## Zr4VC4 (space group I4/m)
DFT (r2SCAN) results
transverse speed of sound in a polycrystal: 4.662 km/s
elastic Debye temperature: 641.4 K

## ZrPd6Ga (space group Cmmm), Cmmm order
PET-OMat-S (machine-learned potential) results
transverse speed of sound in a polycrystal: 2.293 km/s
elastic Debye temperature: 305.6 K

## Mo2FePt9 (space group P4/mmm), on the lattice of Cr2FePt9
DFT (PBEsol) results
remark: doubtful
transverse speed of sound in a polycrystal: 2.524 km/s
elastic Debye temperature: 346.3 K

## Ca2Mg2SiGe (space group Cm)
MACE-MPA-0 (machine-learned potential) results
transverse speed of sound in a polycrystal: 3.627 km/s
elastic Debye temperature: 419.1 K

## CsKZnPb (space group Ama2)
DFT (PBEsol) results
transverse speed of sound in a polycrystal: 1.087 km/s
elastic Debye temperature: 106.2 K

## La2Ni17 (space group R-3m)
DFT (PBEsol) results
transverse speed of sound in a polycrystal: 2.943 km/s
elastic Debye temperature: 422.0 K

## MnCo4Pd4 (space group I4/mmm), on the lattice of MnCo4Ni4
DFT (PBEsol) results
transverse speed of sound in a polycrystal: 3.342 km/s
elastic Debye temperature: 509.0 K

## TiW2Mo4Al (space group R3m), R3m order with 75% unlike pairs
PET-OMat-S (machine-learned potential) results
transverse speed of sound in a polycrystal: 2.561 km/s
elastic Debye temperature: 342.2 K

## Ba6Au3Sb2As (space group C2/c)
DFT (PBEsol) results
transverse speed of sound in a polycrystal: 1.648 km/s
elastic Debye temperature: 171.8 K

## PtZn (space group Pmmn)
DFT (PBEsol) results
transverse speed of sound in a polycrystal: 1.828 km/s
elastic Debye temperature: 253.1 K

## Al3NP2 (space group P3m1)
DFT (r2SCAN) results
transverse speed of sound in a polycrystal: 4.626 km/s
elastic Debye temperature: 598.7 K

## Lu2AsTe (space group P-3m1)
PET-OMAD-S (machine-learned potential) results
transverse speed of sound in a polycrystal: 1.690 km/s
elastic Debye temperature: 192.5 K